Simulation summary

α-silicon nitride (P31c), indium on the silicon site; the study of a defect (r2SCAN, along one configuration coordinate); defect luminescence FWHM at 300 K 0.64 eV; HR factor of the defect 9.3
Cd3HgS4 (P-43m), copper on the cadmium site; the study of a defect (r2SCAN+rVV10, along one configuration coordinate); defect luminescence FWHM at 300 K 0.25 eV; HR factor of the defect 10.4
SiSe2 (P21/c), P on Se's site; the study of a defect (r2SCAN+rVV10, along one configuration coordinate); defect luminescence FWHM at 300 K 0.35 eV; HR factor of the defect 7.9
Cd5OS4 (I-4m2), potassium on the cadmium site; the study of a defect (r2SCAN, along one configuration coordinate); defect luminescence FWHM at 300 K 0.42 eV; HR factor of the defect 22.5
rutile stannic oxide, chromium on the tin site; the study of a defect (r2SCAN, along one configuration coordinate); defect luminescence FWHM at 300 K 0.58 eV; HR factor of the defect 8.7
silicon dioxide (SiO2) (Ibam), aluminum on the silicon site; the study of a defect (r2SCAN, along one configuration coordinate); defect luminescence FWHM at 300 K 0.87 eV; HR factor of the defect 15.4
zircon-type ScVO4 (I41/amd), Hf on V's site; the study of a defect (r2SCAN, along one configuration coordinate); defect luminescence FWHM at 300 K 0.57 eV; HR factor of the defect 13.5
GaAl3P4 (P-43m), Fe on Al's site; the study of a defect (r2SCAN, along one configuration coordinate); defect luminescence FWHM at 300 K 0.17 eV
alpha-arsenic selenide, beryllium on the arsenic site; the study of a defect (r2SCAN+rVV10, along one configuration coordinate); defect luminescence FWHM at 300 K 0.29 eV; HR factor of the defect 10.7
magnesium fluoride (MgF2) (Pa-3), arsenic on the fluorine site; the study of a defect (r2SCAN, along one configuration coordinate); defect luminescence FWHM at 300 K 0.98 eV; HR factor of the defect 74.7
CdMgSi2P4 (I-4), silver on the cadmium site; the study of a defect (r2SCAN, along one configuration coordinate); defect luminescence FWHM at 300 K 0.21 eV; HR factor of the defect 3.2
Ag2CuAsO4 (P1), Fe on Ag's site; the study of a defect (r2SCAN, along one configuration coordinate); defect luminescence FWHM at 300 K 0.33 eV; HR factor of the defect 8.0
SnIn2MgAs4 (I-42m), nickel on the tin site; the study of a defect (r2SCAN+rVV10, along one configuration coordinate); defect luminescence FWHM at 300 K 0.18 eV
Cu2GeO3 (Cc), yttrium on the germanium site; the study of a defect (r2SCAN, along one configuration coordinate); defect luminescence FWHM at 300 K 0.24 eV
Mg4TeSe2S (P-4m2), silver on the magnesium site; the study of a defect (r2SCAN+rVV10, along one configuration coordinate); defect luminescence FWHM at 300 K 0.29 eV; HR factor of the defect 7.6
beta-indium monoselenide (P63/mmc), platinum on the indium site; the study of a defect (r2SCAN+rVV10, along one configuration coordinate); defect luminescence FWHM at 300 K 0.30 eV; HR factor of the defect 20.0
rhombohedral C60 polymer (carbon) (R-3m), molybdenum on a lattice site; the study of a defect (r2SCAN+rVV10, along one configuration coordinate); defect luminescence FWHM at 300 K 0.13 eV
germanium(IV) nitride (Ge3N4) (P31c), iron on the germanium site; the study of a defect (r2SCAN, along one configuration coordinate); defect luminescence FWHM at 300 K 0.54 eV; HR factor of the defect 6.3
magnesium metavanadate (MgV2O6) (C2/m), zirconium on the vanadium site; the study of a defect (r2SCAN, along one configuration coordinate); defect luminescence FWHM at 300 K 0.56 eV; HR factor of the defect 13.1
m-hafnia, magnesium on the hafnium site; the study of a defect (r2SCAN, along one configuration coordinate); defect luminescence FWHM at 300 K 0.69 eV; HR factor of the defect 24.9
SnCd2SiAs4 (I-4), mercury on the tin site; the study of a defect (r2SCAN+rVV10, along one configuration coordinate); defect luminescence FWHM at 300 K 0.17 eV
Bi4O4Se3 (Amm2), Lu on Bi's site; the study of a defect (r2SCAN, along one configuration coordinate); defect luminescence FWHM at 300 K 0.43 eV; HR factor of the defect 44.4
Mg4Se3S (R3m), P on Se's site; the study of a defect (r2SCAN+rVV10, along one configuration coordinate); defect luminescence FWHM at 300 K 0.43 eV; HR factor of the defect 15.7
Ag2CdSnSe2S2 (C2), Ru on Sn's site; the study of a defect (r2SCAN+rVV10, along one configuration coordinate); defect luminescence FWHM at 300 K 0.18 eV
molybdenum sulfide selenide (MoSeS) (P-3m1), carbon on the sulfur site; the study of a defect (r2SCAN+rVV10, along one configuration coordinate); defect luminescence FWHM at 300 K 0.09 eV
orthorhombic potassium aluminate, magnesium on the aluminum site; the study of a defect (r2SCAN, along one configuration coordinate); defect luminescence FWHM at 300 K 0.72 eV; HR factor of the defect 18.6
Mg3HgTe4 (P-43m), P on Te's site; the study of a defect (r2SCAN+rVV10, along one configuration coordinate); defect luminescence FWHM at 300 K 0.32 eV; HR factor of the defect 11.1
Zn3TeSe2 (Cc), bismuth on the tellurium site; the study of a defect (r2SCAN+rVV10, along one configuration coordinate); defect luminescence FWHM at 300 K 0.30 eV; HR factor of the defect 14.5
Y2Ba3O6 (I4/mmm), iron on the yttrium site; the study of a defect (r2SCAN, along one configuration coordinate); defect luminescence FWHM at 300 K 0.76 eV; HR factor of the defect 20.0
Ge4SeS3 (P-1), tin on the selenium site; the study of a defect (r2SCAN+rVV10, along one configuration coordinate); defect luminescence FWHM at 300 K 0.25 eV; HR factor of the defect 11.4
Al3InP4 (P-43m), mercury on the aluminum site; the study of a defect (r2SCAN, along one configuration coordinate); defect luminescence FWHM at 300 K 0.18 eV
GaAl3N4 (Pm), Co on Al's site; the study of a defect (r2SCAN, along one configuration coordinate); defect luminescence FWHM at 300 K 0.52 eV; HR factor of the defect 6.4